## Cu$_{2}$HgGeS$_{2}$Te$_{2}$ (space group Fmm2)
PBEsol results
formation energy per atom: -0.17 eV atom⁻¹

## BaCu$_{2}$SiS$_{4}$ (space group I-42m)
PBEsol+D3(BJ) results
formation energy per atom: -1.10 eV atom⁻¹

## Ba$_{2}$Ag$_{5}$SbSe$_{5}$S (space group Cm)
PBEsol results
formation energy per atom: -0.69 eV atom⁻¹

## Ag$_{2}$ZnSiSTe$_{3}$ (space group Cm)
r2SCAN results
formation energy per atom: -0.28 eV atom⁻¹

## HfZrAg2 (space group P4mm)
optB88-vdW results
formation energy per atom: -0.14 eV atom⁻¹

## MgYZn$_{2}$In (space group I-4m2)
AM05 results
formation energy per atom: -0.27 eV atom⁻¹

## Ti$_{3}$CN$_{2}$ (space group P-3m1)
RPA@r2SCAN results
formation energy per atom: -1.51 eV atom⁻¹

## W2IrCo (space group Pmmm)
HSE06 results
remark: doubtful: it includes the strain energy of another functional's geometry
formation energy per atom: 0.08 eV atom⁻¹